{"formula": "Mo5Pt4", "sg": "I4/mmm", "case": "neutral platinum monovacancy, 27 atoms per supercell", "xc": "SG4", "electronic DOS in a window of about ±0.4 eV centered on the Fermi energy [states/eV per atom]": 0.873}
{"formula": "LaZnAl2Si", "sg": "I4mm", "case": "neutral silicon on the zinc site, 25 atoms per supercell", "xc": "AM05", "electronic DOS in a window of about ±0.4 eV centered on the Fermi energy [states/eV per atom]": 0.431}
{"formula": "Ti4VC2N3", "sg": "R3m", "xc": "BLYP", "electronic DOS in a window of about ±0.4 eV centered on the Fermi energy [states/eV per atom]": 0.425}
{"formula": "Mo6CdS8", "sg": "R-3", "case": "substitutional selenium on the sulfur site (next to 1 Cd and 3 Mo), 1/16 substitution", "xc": "DFT (PBEsol)", "electronic DOS in a window of about ±0.4 eV centered on the Fermi energy [states/eV per atom]": 0.470}
{"formula": "MgRh2BiO6", "sg": "R3", "case": "neutral rhodium on the bismuth site, 40 atoms per supercell", "xc": "vdW-DF-cx", "remark": "doubtful: the average over energy may be far from the value at the Fermi level itself, and can even change the other way", "electronic DOS in a window of about ±0.4 eV centered on the Fermi energy [states/eV per atom]": 0.344}
{"formula": "LaSnSe", "sg": "I4/mmm", "case": "neutral tin monovacancy, 30 atoms per supercell", "xc": "rev-vdW-DF2", "electronic DOS in a window of about ±0.4 eV centered on the Fermi energy [states/eV per atom]": 0.561}
{"formula": "Ti12Ir2CuNi", "sg": "Fm-3", "xc": "DFT (PBEsol)", "electronic DOS in a window of about ±0.4 eV centered on the Fermi energy [states/eV per atom]": 1.280, "mixing energy relative to Ti6IrCu and Ti6IrNi in the Pm-3 structure [meV/atom]": -2.140}
{"formula": "NbMo3C4", "sg": "Fmm2", "xc": "HISS", "electronic DOS in a window of about ±0.4 eV centered on the Fermi energy [states/eV per atom]": 0.300}
{"formula": "ZrBi", "sg": "P4/nmm", "case": "neutral bismuth self-interstitial, 32 atoms per supercell", "xc": "DFT (PBEsol)", "electronic DOS in a window of about ±0.4 eV centered on the Fermi energy [states/eV per atom]": 0.649}
{"formula": "Hf4NbC4", "sg": "I4/m", "case": "neutral neon at an interstitial site, 36 atoms per supercell", "xc": "r2SCAN+D3(BJ)-ATM", "electronic DOS in a window of about ±0.4 eV centered on the Fermi energy [states/eV per atom]": 0.327}
{"formula": "La2Au7Al3", "sg": "P2/m", "case": "substitutional silicon on the aluminum site (next to 2 Al and 6 Au), 1/6 substitution", "xc": "r2SCAN meta-GGA", "electronic DOS in a window of about ±0.4 eV centered on the Fermi energy [states/eV per atom]": 0.409}
{"formula": "Hf4Ti2CN5", "sg": "P1", "case": "neutral carbon on the nitrogen site (site 3 of 5), 24 atoms per supercell", "xc": "SCAN+rVV10", "electronic DOS in a window of about ±0.4 eV centered on the Fermi energy [states/eV per atom]": 0.290}
{"formula": "D022 TaAl3", "case": "substitutional scandium on the tantalum site, 1/9 substitution", "xc": "LDA+SOC", "electronic DOS in a window of about ±0.4 eV centered on the Fermi energy [states/eV per atom]": 0.222}
{"formula": "BaAuZn2Si", "sg": "I4mm", "case": "substitutional cadmium on the zinc site, 1/10 substitution", "xc": "optB88-vdW", "electronic DOS in a window of about ±0.4 eV centered on the Fermi energy [states/eV per atom]": 0.374}
{"formula": "Pd2Al", "sg": "Pnma", "case": "substitutional antimony on the palladium site (site 2 of 2), 1/16 substitution", "xc": "HISS", "electronic DOS in a window of about ±0.4 eV centered on the Fermi energy [states/eV per atom]": 0.177}
{"formula": "W2Ru2Cu3Ni", "sg": "Fmmm", "xc": "DFT (PBEsol)", "electronic DOS in a window of about ±0.4 eV centered on the Fermi energy [states/eV per atom]": 0.743, "Hill-averaged shear modulus G_H [GPa]": 68.50, "VRH Young's modulus [GPa]": 188.8, "highest zone-center phonon frequency of the computed cell [cm⁻¹]": 245.9, "mixing energy relative to WRuNi2 and WRuCu2 in the P4/mmm structure [meV/atom]": 8.335, "VRH Poisson's ratio": 0.378}
{"formula": "BaLaTe2", "sg": "P63/mmc", "case": "neutral lanthanum monovacancy, 32 atoms per supercell", "xc": "DFT (PBEsol)", "electronic DOS in a window of about ±0.4 eV centered on the Fermi energy [states/eV per atom]": 0.401}
{"formula": "CoNi7", "sg": "Fm-3m", "case": "substitutional palladium on the nickel site (next to 12 Ni), 1/28 substitution", "xc": "DFT-LDA", "electronic DOS in a window of about ±0.4 eV centered on the Fermi energy [states/eV per atom]": 1.420, "spin polarization near the Fermi level [%]": -64.62, "net spin magnetic moment per cell [μB]": 24.02, "largest on-site spin moment [μB]": 1.699}
{"formula": "L10 CoPt", "sg": "P4/mmm", "case": "Na substituting for Co, 1 in 16", "xc": "r2SCAN meta-GGA", "electronic DOS in a window of about ±0.4 eV centered on the Fermi energy [states/eV per atom]": 0.782, "spin polarization near the Fermi level [%]": -62.10, "net spin magnetic moment per cell [μB]": 36.46, "largest on-site spin moment [μB]": 2.168}
{"formula": "TaPd2Cu", "sg": "I4/mmm", "case": "neutral Cu-on-Pd antisite, 32-atom cell", "xc": "HSE06 hybrid DFT", "electronic DOS in a window of about ±0.4 eV centered on the Fermi energy [states/eV per atom]": 0.447}
{"formula": "FeNi5", "sg": "Amm2", "case": "neutral iron on the nickel site (site 3 of 5), 36 atoms per supercell", "xc": "r2SCAN meta-GGA", "electronic DOS in a window of about ±0.4 eV centered on the Fermi energy [states/eV per atom]": 0.936, "spin polarization near the Fermi level [%]": -68.52, "net spin magnetic moment per cell [μB]": 40.5, "largest on-site spin moment [μB]": 3.088}
{"formula": "Cs2PdAuO4", "sg": "Amm2", "case": "neutral cesium self-interstitial, 32 atoms per supercell", "xc": "r2SCAN+SOC", "electronic DOS in a window of about ±0.4 eV centered on the Fermi energy [states/eV per atom]": 0.516}
{"formula": "HfNi12Al3", "sg": "P4/mmm", "xc": "DFT (PBEsol)", "electronic DOS in a window of about ±0.4 eV centered on the Fermi energy [states/eV per atom]": 0.898, "spin polarization near the Fermi level [%]": -18.69, "largest on-site spin moment [μB]": 0.245}
{"formula": "MnZnFe4O8", "sg": "F-43m", "case": "substitutional platinum on the iron site, 1/8 substitution", "xc": "DFT-LDA", "remark": "doubtful: the cells may be in different spin or electronic states, so their differences needn't come from the stated change", "electronic DOS in a window of about ±0.4 eV centered on the Fermi energy [states/eV per atom]": 0.906, "spin polarization near the Fermi level [%]": -39.37, "net spin magnetic moment per cell [μB]": 24.04}
{"formula": "Mn2FeCo", "sg": "I4/mmm", "xc": "N12", "remark": "doubtful: the cells may be in different spin or electronic states, so their differences needn't come from the stated change", "electronic DOS in a window of about ±0.4 eV centered on the Fermi energy [states/eV per atom]": 1.398, "spin polarization near the Fermi level [%]": 19.68, "largest on-site spin moment [μB]": 0.950}
{"formula": "Zr2ZnN", "sg": "P63/mmc", "case": "neutral nitrogen monovacancy, 32 atoms per supercell", "xc": "HSE06 hybrid DFT", "electronic DOS in a window of about ±0.4 eV centered on the Fermi energy [states/eV per atom]": 0.372}
{"formula": "Ti3CoAl8", "sg": "P2/m", "xc": "r2SCAN meta-GGA", "electronic DOS in a window of about ±0.4 eV centered on the Fermi energy [states/eV per atom]": 0.453}
{"formula": "Ni12Sn3Sb", "sg": "P4/mmm", "case": "substitutional manganese on the nickel site (site 2 of 5), 8.33% Mn substitution", "xc": "DFT (PBEsol)", "electronic DOS in a window of about ±0.4 eV centered on the Fermi energy [states/eV per atom]": 0.735, "spin polarization near the Fermi level [%]": -3.02, "net spin magnetic moment per cell [μB]": 2.567, "largest on-site spin moment [μB]": 2.794}
{"formula": "Au3Cu7Ga4", "sg": "P-1", "xc": "vdW-DF-cx", "electronic DOS in a window of about ±0.4 eV centered on the Fermi energy [states/eV per atom]": 0.290}
{"formula": "Ca5Pb3", "sg": "P63/mcm", "case": "substitutional indium on the lead site, 1/12 substitution", "xc": "BEEF-vdW", "electronic DOS in a window of about ±0.4 eV centered on the Fermi energy [states/eV per atom]": 0.663}
{"formula": "TiPdGe", "sg": "P-62m", "xc": "DFT-LDA", "electronic DOS in a window of about ±0.4 eV centered on the Fermi energy [states/eV per atom]": 0.663}
{"formula": "ZrNb2MoN4", "sg": "P3m1", "case": "neutral nitrogen monovacancy (next to 3 Mo and 3 Nb), 32 atoms per supercell", "xc": "r2SCAN+SOC", "electronic DOS in a window of about ±0.4 eV centered on the Fermi energy [states/eV per atom]": 0.414}